Calculated properties

Crystal; Symmetry; Case; Method; Remark; Result
Cd3SeTe2; Cm; Cm order with 44% unlike pairs; PW91; -; calculated VBM–CBM gap 0.40 eV
In₃P₂As; Pmn2₁, No. 31; -; PBEsol; doubtful: the gap is so narrow that the bands may be crossed or inverted; calculated VBM–CBM gap 0.14 eV
ordered GeZr₀.₅Hf₀.₅O₃; Pmm2, No. 25; -; HSE06@PBE; -; calculated smallest valence-to-conduction band gap at the same k-point 3.074 eV
MnMg₃O₄; C2/m, No. 12; +1.5% uniaxial strain along [001]; PBEsol; -; "longest center-to-vertex distance in the Mg coordination polyhedron 2.156 Å; average lateral strain -0.337 %"